First-principles data

the second intermediate in the aqueous oxidation of the Si-P bond of SiH2(OH)-PH2 (a cluster model of phosphorus-doped silicon) by H2O2, 3 further explicit waters, etchant at 1 mol/L, multistep oxidation; at this point: adduct / B3LYP-D4/C-PCM / Si–P_LG distance (LG: leaving group): 2.285 Å